DFT results

crystal, space group, system, method, volume [Å³/atom]
Rb2TlI3, Immm, -0.75% biaxial strain in the (001) plane, HSE06, 48.9
Ni6SnTa, No. 123, under biaxial strain of -2% in the (110) plane, PBEsol, 11.9
tin disulfide, No. 33, -, BLYP, 33.9
Al4Ga3InLa2, No. 38, -, MACE-MPA-0 (machine-learned potential), 21.4
Al2PSb, No. 160, under biaxial strain of -4.5% in the (10-10) plane, MS1, 23.5
FeNbTi, No. 74, -, PET-OMat-S (machine-learned potential), 15.6
LaCuTe, P-6m2, -, SG4, 23.4
Cu4InSc, No. 216, "ε_[001] = +1.6%, uniaxial", PET-OMat-S (machine-learned potential), 14.8
InGa3AsN3, Pm, -, PET-OMAD-S (machine-learned potential), 14.7
Al5As2P3, No. 44, external pressure of 4 GPa, PET-OMAD-S (machine-learned potential), 20.4
Ag3FO4S, No. 215, -, SevenNet-0 (machine-learned potential), 14.7
AsB4P2Sb, No. 25, external pressure of 10 GPa, PBEsol, 12.7